Calculated properties

Calculations on Sc8ZnCuSe2S4 (C2/m) with N12 yield a near-Fermi-level density of states (DOS, window half-width ≈ 0.4 eV) of 0.568 states/eV per atom. Calculations on the (100) surface of Al₃TiN₄ (I4/mmm) (4.1-Å-thick slab) with HSE06 (remark: doubtful: it includes the strain energy of another functional's geometry) yield a γ_surf of 1.47 J/m2. With r2SCAN, we obtain for the (100) surface of Cu₂AgPSe₄ (I4̄2m) (8.6-Å-thick slab) a conduction band minimum below the vacuum level of 4.39 eV. With HSE06, we obtain for Pt₂Ta (Cmcm) (remark: doubtful: it includes the strain energy of another functional's geometry) a formation energy per atom of -0.94 eV atom⁻¹. Calculations on the (001) surface of FeCu8 (I4/mmm) (7.1 Å film) with HSE06 (remark: not the ground state) yield a magnetization M of 0.37 μB/atom. With r2SCAN, we obtain for a Cu dopant on a Pt site (site 3 of 3) in Pt₅Rh (P4/mmm) (1 out of 45) a near-Fermi-level density of states (DOS, window half-width ≈ 0.4 eV) of 1.419 states/eV per atom. Calculations on ZnLiCl₃ (C2/m) with vdW-DF-cx yield an average volume per atom of 22.7 Å^3/atom. With HSE06, we obtain for the (001) surface of KCl3 (P-1) (7.6 Å film) a conduction band minimum below the vacuum level of 3.46 eV. With r2SCAN, we obtain for SnInAg₂Ba (Imm2) a formation energy per atom of -0.40 eV atom⁻¹. With rev-vdW-DF2, we obtain for Sn substituting for V in CV2 (P-3m1) (1 in 18) (remark: doubtful: it includes the strain energy of another functional's geometry) a substitution energy E_sub of 3.16 eV. With r2SCAN+rVV10, we obtain for Ba2ScFeO6 (Fm-3m) (remark: not the ground state) a largest atomic spin magnetic moment of 2.424 μ_B. With optB88-vdW, we obtain for the (100) surface of barium sulfate (BaSO₄) (Pnma) (4.4-Å-thick slab) a calculated minimum direct band gap of 5.548 eV. With r2SCAN, we obtain for the (101̄1) surface of Y₃Se₂ (R3̄c) (8.5-Å-thick slab) a γ_surf of 0.89 J/m2. Calculations on a free-standing 2D crystal of rhodium(III) bromide (RhBr₃) (C2/m) (3-layer stack) with rVV10 (remark: doubtful) yield a hole eff. mass (directional harmonic avg.) of 1.582 mₑ. Calculations on a Bi dopant on a Sn site in SnIn₂ZnO₆ (R3) (1 out of 7) with r2SCAN+rVV10 (remark: doubtful: the moment doesn't fit the electron count, so bands are partly filled on this k-mesh) yield a calculated largest eigenvalue gap in the neighborhood of the Fermi level of 1.010 eV and a calculated gap between the highest occupied and lowest unoccupied levels of 0.000 eV. With HSE06, we obtain for the (101) surface of Hf4SiP (P4/mcc) (6.0 Å film) a calculated bandgap energy of 0.00 eV.